[r²SCAN] orthorhombic TiReB (Cmcm), (131) face: surface energy per unit area = 3.4 J m⁻²
[r²SCAN] orthorhombic NbMnP (Pnma), (210) face: surface energy per unit area = 1.8 J m⁻²
[r2SCAN+rVV10] tetragonal Y2BiO2 (I4/mmm), (105) face: surface energy per unit area = 1.2 J m⁻²
[r²SCAN] C15b GdMgNi4, (210) face: surface energy per unit area = 1.9 J m⁻²